DFT results

r2SCAN+rVV10//rev-vdW-DF2 predicts that CH$_3$OH(ads) → CH$_2$OH(ads) + H(ads) on Mo(110) at a F precoverage of 7.1 nm⁻² (slab area 1.12 × 10⁻¹⁴ cm² per cell) (remark: the same calculation in rev-vdW-DF2 missed its lab check on clean surfaces' barriers; the layer rearranges into a higher form than its reference, and a lower one may exist; the barrier may be too high, as the path starts above the reactants' lowest state) has an E$_a$ of the reverse step, with the products adsorbed apart as the reference of 1.05 eV.